First-principles data

[HSE] Cs₂GeTe₃O₁₂ [R3̄m, #166]: calculated smallest valence-to-conduction band separation at the same k-point = 2.65 eV
[r²SCAN] MgCu2-type ScNi₂: ħω_p (r²SCAN) = 3.44 eV, r2SCAN resistivity of a square wire of width 8 nm at 300 K = 41.1 uOhm cm, Ziman resistivity ρ_e-ph at T = 77 K (r²SCAN) = 3.95 uOhm cm, Drude relaxation time at 300 K (r2SCAN) = 15.5 fs, temperature coefficient of resistivity (TCR) due to electron-phonon scattering at 300 K = 0.367 % per K, ratio of the largest to the smallest principal resistivity calculated with r2SCAN = 1.00
[r²SCAN] Tc7Ni9 [I4/mmm]: incompressibility = 253 GPa
[r²SCAN] Sr3CaGe8 [R32], (10-10) surface: specific surface energy = 0.7 J/m²
[r²SCAN] ZrMn6Sn6 [P6/mmm], (0001) surface: work function = 4.6 eV
[optB86b-vdW] ThSbTe [P4/nmm, #129]: atomic volume = 30 Å3/atom
[r2SCAN0] phoenicochroite (Pb₂CrO₅): optical dielectric constant = 4.35, frequency of the softest optical mode at the Brillouin-zone center = 40 cm-1, max. Gamma-point phonon frequency (incl. LO/TO splitting) = 1011 cm-1
[r²SCAN] ZrTi₅N₄ [C2/m, #12]: net magnetic moment μ = 0.0 μ_B/atom
[r2SCAN+rVV10] BaPdIn₂ [Cmcm, #63]: atomic volume = 27 Å3/atom
[r²SCAN] Nd₂Fe₁₅Co₂ [R3̄m, #166]: formation energy per atom = 0.1 eV/atom
[HSE] CdSbP [C2, #5]: calculated smallest valence-to-conduction band separation at the same k-point = 1.35 eV
[r2SCAN+rVV10] Y₅AgTe₄ [I4/m, #87], temperature: 300 (remark: without scattering by electrons; metallic, and in good metals electrons carry most of the heat; the lattice part leaves out scattering by electrons, so may be too high): κ_L along the highest-κ direction at 300 K (r2SCAN, BTE) = 17.52 W m-1 K-1, r2SCAN-BTE orientationally averaged lattice thermal conductivity at 300 K in the isotopically pure limit = 14.73 W m-1 K-1, lattice thermal conductivity along the a axis at 300 K from the Boltzmann transport equation with r2SCAN = 12.96 W m-1 K-1, lattice contribution to the thermal conductivity along b at 300 K (Boltzmann transport, r2SCAN meta-GGA) = 12.96 W m-1 K-1, lattice thermal conductivity along [001] at 300 K obtained by solving the BTE with r2SCAN force constants = 17.52 W m-1 K-1